Computed values

When orthorhombic FeCo₇ [No. 69] is calculated with r2SCAN, the 3d orbital population per Fe atom (occupied states) is 6.7, the Fe 3d-band center vs. E_F (occupied states) is -3.02 eV, the 3d orbital population per Co atom (occupied states) is 7.8 and the Co 3d-band center vs. E_F (occupied states) is -2.84 eV. We ran r2SCAN on Zr2Ni4GaAl [P-3m1] and found that its 4d orbital population per Zr atom (occupied states) is 3.1, its Zr 4d-band center vs. E_F (occupied states) is -2.38 eV, its 3d orbital population per Ni atom (occupied states) is 8.8, its Ni 3d-band center vs. E_F (occupied states) is -2.07 eV, its 4s orbital population per Ga atom (occupied states) is 1.2 and its Ga 4s-band center vs. E_F (occupied states) is -7.21 eV. When hexagonal YbPt₂B [No. 180] is calculated with r2SCAN, the 5d orbital population per Yb atom (occupied states) is 1.9, the Yb 5d-band center vs. E_F (occupied states) is -3.62 eV, the 4f orbital population per Yb atom (occupied states) is 13.5, the Yb 4f-band center vs. E_F (occupied states) is -0.89 eV, the 5d orbital population per Pt atom (occupied states) is 8.9 and the Pt 5d-band center vs. E_F (occupied states) is -3.72 eV. We ran r2SCAN on Sr2Pd4AgSb3 [P-4m2] and found that its 5p orbital population per Sb atom (occupied states) is 3.8 and its Sb 5p-band center vs. E_F (occupied states) is -3.17 eV. When Sr2Cu3InSn4 [P-4m2] is calculated with r2SCAN, the 3d orbital population per Cu atom (occupied states) is 9.8, the Cu 3d-band center vs. E_F (occupied states) is -3.08 eV, the 5s orbital population per In atom (occupied states) is 1.1, the In 5s-band center vs. E_F (occupied states) is -6.51 eV, the 5p orbital population per In atom (occupied states) is 2.3 and the In 5p-band center vs. E_F (occupied states) is -3.84 eV. We ran r2SCAN on Ru3AlGe2 [P4/mmm] and found that its 4d orbital population per Ru atom (occupied states) is 7.6, its Ru 4d-band center vs. E_F (occupied states) is -2.47 eV, its 3p orbital population per Al atom (occupied states) is 2.0, its Al 3p-band center vs. E_F (occupied states) is -4.06 eV, its 4s orbital population per Ge atom (occupied states) is 1.2 and its Ge 4s-band center vs. E_F (occupied states) is -9.80 eV. We ran r2SCAN+rVV10 on triclinic (NH₄)₄(HTeOF₃)(HTeSO₅F₃)(SO₄) [No. 1] and found that its 2p orbital population per F atom (occupied states) is 5.6 and its occupied F 2p band centre relative to the VBM is -3.34 eV. When orthorhombic Hf₃RhCu₂ [No. 65] is calculated with r2SCAN, the 5d orbital population per Hf atom (occupied states) is 3.1, the Hf 5d-band center vs. E_F (occupied states) is -2.55 eV, the 4d orbital population per Rh atom (occupied states) is 8.3, the Rh 4d-band center vs. E_F (occupied states) is -3.43 eV, the 3d orbital population per Cu atom (occupied states) is 9.6 and the Cu 3d-band center vs. E_F (occupied states) is -3.54 eV. We ran r2SCAN on Y3SnCN [P-3m1] and found that its 2p orbital population per C atom (occupied states) is 3.3, its C 2p-band center vs. E_F (occupied states) is -0.98 eV, its 2p orbital population per N atom (occupied states) is 4.1 and its N 2p-band center vs. E_F (occupied states) is -3.46 eV. We ran r2SCAN on monoclinic Ba₃Sr₂Au₄ [No. 12] and found that its 5p orbital population per Ba atom (occupied states) is 6.0, its Ba 5p-band center vs. E_F (occupied states) is -14.29 eV, its 5d orbital population per Au atom (occupied states) is 9.9 and its Au 5d-band center vs. E_F (occupied states) is -4.77 eV. We ran r2SCAN on rhombohedral IrPt₂Sn₄ [No. 166] and found that its 5p orbital population per Sn atom (occupied states) is 2.5 and its Sn 5p-band center vs. E_F (occupied states) is -3.89 eV. We ran r2SCAN on RhPd6Cu [P4/mmm] and found that its 4d orbital population per Rh atom (occupied states) is 8.2, its Rh 4d-band center vs. E_F (occupied states) is -2.48 eV, its 4d orbital population per Pd atom (occupied states) is 9.3, its Pd 4d-band center vs. E_F (occupied states) is -2.75 eV, its 3d orbital population per Cu atom (occupied states) is 9.8 and its Cu 3d-band center vs. E_F (occupied states) is -1.94 eV. When hexagonal Ba₃CrS₅ [No. 193] is calculated with r2SCAN, the 5p orbital population per Ba atom (occupied states) is 6.0, the Ba 5p-band center vs. E_F (occupied states) is -13.11 eV, the 3d orbital population per Cr atom (occupied states) is 4.7, the Cr 3d-band center vs. E_F (occupied states) is -2.87 eV, the 3p orbital population per S atom (occupied states) is 5.1 and the S 3p-band center vs. E_F (occupied states) is -2.73 eV. We ran r2SCAN+U on Ca2FeMoO6 [C2/m] and found that its 3d orbital population per Fe atom (occupied states) is 6.1, its occupied Fe 3d band centre relative to the VBM is -3.97 eV, its 4d orbital population per Mo atom (occupied states) is 3.3, its occupied Mo 4d band centre relative to the VBM is -6.23 eV, its 2p orbital population per O atom (occupied states) is 5.1 and its occupied O 2p band centre relative to the VBM is -4.26 eV. When cubic BaAu₂F₁₂ [No. 215] is calculated with r2SCAN, the 5p orbital population per Ba atom (occupied states) is 6.0, the occupied Ba 5p band centre relative to the VBM is -10.23 eV, the 5d orbital population per Au atom (occupied states) is 7.9, the occupied Au 5d band centre relative to the VBM is -5.28 eV, the 2p orbital population per F atom (occupied states) is 5.5 and the occupied F 2p band centre relative to the VBM is -2.40 eV. We ran r2SCAN on orthorhombic LaMgNiAl [No. 36] and found that its 3p orbital population per Al atom (occupied states) is 2.6 and its Al 3p-band center vs. E_F (occupied states) is -2.24 eV.